Calculated properties

chlorine-terminated Si(111) surface, reaction P(SiH3)3(g) + Cl* → P(SiH3)2* + SiH3Cl(g) (exchange with a surface group; the two bonds swap partners) at a surface Si atom, 1.15 nm² cell
functional: transition-state theory on HSE06-D3(BJ)//r²SCAN+rVV10
remark: not checked against measurements
log10 k for the surface reaction of the adsorbed reactant (k in s⁻¹, 800 °C): -5.3
log10 k for the surface reaction of the adsorbed reactant (k in s⁻¹, 1000 °C): -3.2